Compound & Space group & Case & Functional & Remark & Result \\
\hline
wurtzite GaN & P63mc & Fe on Ga's site next to Zn on Ga's site, charge -1, spin 5/2, about Cs symmetry, nucleus: Zn with 4 N at 2.02 to 2.03 Å, part of the defect, 3.17 Å from the atom with the most spin & r2SCAN on HSE06 geometries & - & quadrupole coupling eQVzz/h of ⁶⁷Zn 3.61 MHz; net spin on the atom (in its Voronoi cell) 0.015 electrons \\
rutile SnO$_{2}$ & P4$_{2}$/mnm, no. 136 & F replacing O neighboring Zn replacing Sn, charge 0, spin 1/2, about Cs symmetry, nucleus: Zn with 4 O at 1.97 to 2.08 Å, part of the defect, 2.3 Å from the atom with the most spin & r2SCAN on HSE06 geometries & - & quadrupole coupling eQVzz/h of ⁶⁷Zn 21.8 MHz; net spin on the atom (in its Voronoi cell) -0.004 electrons \\
wurtzite AlN & - & S replacing N neighboring Zn replacing Al, charge +1, spin 1/2, about Cs symmetry, nucleus: Zn with 3 N at 1.91 to 2.14 Å and 1 S at 2.23 Å, part of the defect, 2.14 Å from the atom with the most spin & PBEsol on HSE06 geometries & the sign means little, as η is near 1 & quadrupole coupling eQVzz/h of ⁶⁷Zn -37.4 MHz \\